With r2SCAN molecular dynamics, we obtain for the recoil ejection of SiH from the surface of initially bare Si(100), with buckled dimers (p(2×2)), then modified (added HBr: 0.8 per nm²) (kick along the outward normal to the group SiH as a whole, which has 3 Si-Si bonds to the surface and whose Si lies 2.02 Å below the highest atom, 1.18 nm² cell at 0 K) (remark: not checked against measurements) a residual outward E_trans of escaped SiH (est., E_recoil = 8.174 eV) of 0.04 eV and a residual outward E_trans of escaped SiH (est., E_recoil = 9.705 eV) of 2.09 eV.